We ran SevenNet-l3i5 (machine-learned potential) on monoclinic Ba2Bi2O5 in #14 and found that its volume is 20.0 Å³/atom.